{"compound": "rock-salt stannous telluride", "system": "+1.5% strain applied along the [111] axis", "method": "DFT (LDA)", "spectral reflectance at 589 nm [%]": 74.48, "refractive index at 589 nm": 3.166, "k (589 nm)": 5.681, "refractive index at 193 nm": 1.493, "k (193 nm)": 2.085, "observed": "unstrained SnTe (Fm-3m): refractive index 6.5"}
{"compound": "TaCo4Al5", "space_group": "P4/mmm", "system": "-0.5% biaxial strain in the (001) plane", "method": "DFT (PBEsol)", "cell volume per atom [Å^3/atom]": 12.2}
{"compound": "Ga1 In1 Mg1 O4", "space_group": "R3m, rhombohedral", "method": "DFT (r2SCAN)", "lattice constant a [Å]": 3.343, "lattice constant c [Å]": 25.28, "density [g/cm^3]": 5.556, "mean nearest-neighbour (NN) spacing [Å]": 1.986, "distance from oxygen to the closest atom in its first coordination shell [Å]": 1.928, "d_max from O to its first coordination shell [Å]": 2.189}
{"compound": "Au2 Cd1 Ge1 Se2 Te2", "space_group": "Fmm2, orthorhombic", "method": "PET-OMAD-S (machine-learned potential)", "B0 [GPa]": 56}
{"compound": "zinc metagermanate (ZnGeO3)", "space_group": "Pnma, orthorhombic", "method": "r2SCAN+D3(BJ)", "electron effective mass m* [mₑ]": 0.25}
{"compound": "Ca2 O4 Rh1", "space_group": "I4/mmm, tetragonal", "method": "MACE-MPA-0 (machine-learned potential)", "wavenumber of the lowest-lying optical phonon at the Brillouin zone centre (negative if imaginary) [cm^-1]": -85.70}
{"compound": "C4H4Cl2HgN2O", "space_group": "P21/c", "system": "at 4.5 GPa", "method": "HSE06+D3", "d_max from C to its first coordination shell [Å]": 1.360, "relative volume variation [%]": -17.90}
{"compound": "Bi1 Cl6 Co1 Rb1", "space_group": "P312, trigonal", "system": "spin-polarized, FM", "method": "DFT (r2SCAN)", "cell volume per atom [Å^3/atom]": 31.4}
{"compound": "tricalcium dinitride (Ca3N2)", "space_group": "R-3c, rhombohedral", "method": "DFT (PBEsol)", "B0 [GPa]": 77}
{"compound": "Ag1 Al1 Ge1 S4", "space_group": "I-4, tetragonal", "method": "mBJ", "median energy of optical transitions [eV]": 7.218}
{"compound": "Ge1 Pt3 S4", "space_group": "Pmm2, orthorhombic", "method": "DFT (r2SCAN)", "DOS near EF (about ±0.2 eV) [states/eV per atom]": 0.486}
{"compound": "Hg1 O2 Zn1", "space_group": "R-3m, rhombohedral", "system": "-2.4% (10-10) biaxial strain", "method": "hybrid DFT (HSE06)", "remark": "doubtful: a label or description may not fit the structure that was computed", "theoretical band gap [eV]": 2.48}
{"compound": "double perovskite Sr2TiMoO6", "space_group": "Fm-3m, cubic", "method": "hybrid DFT (HSE06)", "DOS near EF (about ±0.2 eV) [states/eV per atom]": 0.275, "isotropic shear modulus μ (Hill approximation) [GPa]": 102.9, "E_VRH [GPa]": 263.3, "elastic stiffness constant C11 [GPa]": 365.6, "elastic stiffness constant C12 [GPa]": 114.9, "elastic stiffness constant C44 [GPa]": 90.21}
{"compound": "C5 Ta4", "space_group": "I4/m, tetragonal", "method": "DFT (PBEsol)", "formation energy from the elements [eV/atom]": -0.15}
{"compound": "K2SrCd2Te4", "space_group": "C2/m", "system": "-1.6% biaxial strain in the (010) plane", "method": "DFT (r2SCAN)", "remark": "doubtful", "directionally averaged hole effective mass (harmonic mean) [mₑ]": 0.658}
{"compound": "Ga1 Ni2 Ru1", "space_group": "P4/mmm, tetragonal", "method": "MACE-MPA-0 (machine-learned potential)", "formation energy from the elements [eV/atom]": -0.13}